Simulation summary

With DFT (r2SCAN), we obtain for ErNi₄Au (space group F4̄3m) a R at λ = 450 nm of 59 %, a R at λ = 550 nm of 65 %, a R at λ = 633 nm of 66 % and a R at λ = 650 nm of 66 %.
Calculations on scandium(III) telluride (space group P2$_{1}$/m, #11) with r²SCAN+rVV10 shifted to the HSE06 gap yield a computed onset energy in excess of the band gap E$_{g}$ of 0.49 eV, a photon energy hν at the 10 per micron onset of direct absorption of 1.73 eV, a direct contribution to the absorption coefficient at 589 nm of 19 per μm and an ideal solar cell efficiency for a 0.5 μm thick absorber with direct absorption only of 20.8 %.
With r²SCAN+rVV10, we obtain for CsEuZnTe3 (space group Cmcm) an average Bader charge of Cs of 0.78 e, an average Bader charge of Eu of 1.53 e, an average Bader charge of Zn of 0.53 e and an average Bader charge of Te of -0.95 e.
Calculations on Nb$_{2}$MoTe$_{2}$Se$_{4}$ (space group R3m, #160) with r²SCAN+rVV10 yield a modulus of elasticity in shear of 25.9 GPa, an elastic modulus of 64.7 GPa, a Poisson's ratio of 0.25, a mass density of 6.70 g/cc, a bulk modulus −V(∂P/∂V) of 34.7 GPa and a universal anisotropy of 3.5.
Calculations on RhIrSi (space group F-43m) with hybrid DFT (HSE06) yield a computed electronic band gap of 0.0 eV.
With r²SCAN+U, we obtain for FeGaRuO$_{6}$ (space group P$\bar{3}$1c, #163) a number of 4d electrons per ruthenium atom in filled states of 5.4, a mean energy of the filled ruthenium 4d states measured from the Fermi level of -4.70 eV, a number of 2p electrons per oxygen atom in filled states of 4.9 and a mean energy of the filled oxygen 2p states measured from the Fermi level of -3.26 eV.
With r²SCAN+rVV10, we obtain for Tl$_{2}$NbCl$_{6}$ (space group I4/mmm, #139) an E$_{hull}$ of 0.0 meV/atom, an E$_{coh}$ per atom of 3.64 eV per atom, a mass density of 4.99 g/cc and a DFT+SOC formation energy of -1.443 eV per atom.
Calculations on Lu(CH$_{3}$ON)$_{2}$(HCO$_{2}$)$_{3}$ (space group C2, #5) with DFT (r2SCAN) yield an average Bader charge of N of -1.33 e, an average Bader charge of H of 0.26 e, an average Bader charge of Lu of 2.34 e, an average Bader charge of C of 1.66 e and an average Bader charge of O of -1.29 e.
With DFT (r2SCAN), we obtain for YRuRh$_{2}$B (space group P4/mmm, #123) a number of 4d electrons per yttrium atom in filled states of 2.0, a mean energy of the filled yttrium 4d states measured from the Fermi level of -2.40 eV, a number of 4d electrons per ruthenium atom in filled states of 7.3, a mean energy of the filled ruthenium 4d states measured from the Fermi level of -1.99 eV, a number of 4d electrons per rhodium atom in filled states of 8.2 and a mean energy of the filled rhodium 4d states measured from the Fermi level of -2.72 eV.
Calculations on Cs$_{3}$Sn$_{2}$I$_{4}$Br$_{3}$ (space group Imm2, #44) with r²SCAN+rVV10 yield an E$_{hull}$ of 20 meV/atom, an E$_{coh}$ per atom of 2.92 eV per atom, a mass density of 4.25 g/cc and a DFT+SOC formation energy of -1.283 eV per atom.
With r²SCAN+U, we obtain for SrCa$_{2}$CrF$_{8}$ (space group Pmmm, #47) a maximum local spin magnetic moment μ$_{spin}$ within a sphere of 3.32 μB.
With r²SCAN shifted to the HSE06 gap, we obtain for Cu$_{2}$HgO (space group I4$_{1}$/amd, #141) a n$_{o}$(589 nm) of 4.13 and a RI at 589 nm (along c) of 3.27.
With DFT (r2SCAN), we obtain for Na$_{2}$TbWO$_{4}$(PO$_{4}$) (space group Ibca, #73) a d$_{NN}$(P–O) of 1.54 Å, a d$_{NN}$(W–O) of 1.77 Å, a d$_{NN}$(Na–O) of 2.27 Å and a d$_{NN}$(Tb–O) of 2.29 Å.
With r²SCAN+U, we obtain for Ba$_{2}$CePuO$_{6}$ (space group P2$_{1}$/c, #14) a size of the spin moment per plutonium atom with spin-orbit interaction included of 3.37 μB and a total m$_{s}$ (with SOC) of 3.83 μB per formula unit.
Calculations on Rb$_{2}$UPu$_{2}$S$_{6}$ (space group C2/m, #12) with r²SCAN+rVV10 yield a hole eff. mass (a direction) of 4.4 m₀ and a m$_{h}$* (∥ b) of 6.0 m₀.
With DFT (r2SCAN), we obtain for Ag3Au2Ge (space group Imma) a heat of formation of 0.1 eV per atom.
With DFT (r2SCAN), we obtain for W$_{2}$CrAl (space group Immm, #71) a modulus of elasticity in shear of 131 GPa, an elastic modulus of 328 GPa, a Poisson's ratio of 0.25, a mass density of 12.6 g/cc, a bulk modulus −V(∂P/∂V) of 217 GPa and a universal anisotropy of 0.43.
Calculations on LaCrF$_{6}$ (space group Fm$\bar{3}$m, #225) with r²SCAN+U shifted to the HSE06 gap yield a photon energy hν at the 10 per micron onset of direct absorption of 8.60 eV, a direct contribution to the absorption coefficient at 589 nm of 0.00 per μm and an ideal solar cell efficiency for a 0.5 μm thick absorber with direct absorption only of 0.0 %.
With DFT (r2SCAN), we obtain for BiU$_{2}$N$_{2}$ (space group I4/mmm, #139) a Bi 6s contribution to N(E$_{F}$) in states per eV per Bi atom of 0.006, a Bi 6p contribution to N(E$_{F}$) in states per eV per Bi atom of 0.33, a U 6d contribution to N(E$_{F}$) in states per eV per U atom of 0.13, a U 5f contribution to N(E$_{F}$) in states per eV per U atom of 1.12 and a N 2p contribution to N(E$_{F}$) in states per eV per N atom of 0.026.
Calculations on Tl$_{2}$SrCr$_{2}$O$_{8}$ (space group R$\bar{3}$m, #166) with DFT (r2SCAN) yield an E$_{hull}$ of 2 meV/atom, an E$_{coh}$ per atom of 4.75 eV per atom, a mass density of 5.89 g/cc and a DFT+SOC formation energy of -1.978 eV per atom.
Calculations on Na6NpO6 (space group R-3) with r²SCAN+U yield a heat of formation of -2.2 eV per atom.
Calculations on Tb$_{3}$Ag$_{3}$Ga$_{8}$ (space group Immm, #71) with DFT (r2SCAN) yield an average Bader charge of Tb of 1.50 e, an average Bader charge of Ag of -0.43 e and an average Bader charge of Ga of -0.40 e.
Calculations on Sr$_{2}$SnF$_{8}$ (space group Cm, #8) with DFT (r2SCAN) yield an energy offset between the first and second valence bands of 0.00 eV.
Calculations on Ca2AcBiO6 (space group R3) with DFT (r2SCAN) yield an ab-plane hole mass of 3.5 m₀ and a c-axis hole mass m$_{h}$,c of 5.0 m₀.
Calculations on zirconium trichloride (space group C2/m, #12) with r²SCAN+rVV10 yield an average Bader charge of Zr of 1.99 e and an average Bader charge of Cl of -0.66 e.
Calculations on Ti6C4Bi (space group Cmcm) with DFT (r2SCAN) yield a R at λ = 450 nm of 47 %, a R at λ = 550 nm of 46 %, a R at λ = 633 nm of 46 % and a R at λ = 650 nm of 47 %.
With DFT (r2SCAN), we obtain for Tl$_{2}$TcF$_{7}$ (space group C2/c, #15) an E$_{hull}$ of 50 meV/atom, an E$_{coh}$ per atom of 3.89 eV per atom, a mass density of 6.54 g/cc and a DFT+SOC formation energy of -2.190 eV per atom.
Calculations on RbMnP (space group P4/nmm, #129) with r²SCAN+rVV10 yield an ab-plane hole mass of 0.57 m₀.
With r²SCAN+rVV10, we obtain for Ag$_{2}$PbPdBr$_{8}$ (space group P2/m, #10) a d$_{NN}$(Pd–Br) of 2.52 Å, a d$_{NN}$(Ag–Br) of 2.77 Å and a d$_{NN}$(Pb–Br) of 2.92 Å.
With r²SCAN+rVV10 shifted to the HSE06 gap, we obtain for ordered Bi$_{2}$Te$_{0.5}$S$_{2.5}$ (space group C2/m, #12) a long-wavelength index of refraction of 4.16, an ε$_{inf}$ of 17.3, an index of refraction at 589 nm of 3.79, a double refraction at long wavelengths of 0.711, a birefringence at a wavelength of 589 nm of 0.505 and a photon energy hν at the 1 per micron onset of direct absorption of 1.15 eV.
Calculations on La$_{6}$Sb$_{3}$Se$_{2}$S (space group C2/m, #12) with r²SCAN+rVV10 yield a width of the hyperbolic frequency range of 0.00 eV and a ⟨ε$_{2}$^inter⟩ (800–2500 nm) of 4.4.
Calculations on Ti$_{2}$TaTe$_{6}$ (space group C2/m, #12) with r²SCAN+rVV10 yield a computed band gap in the presence of spin-orbit coupling of 0.00 eV.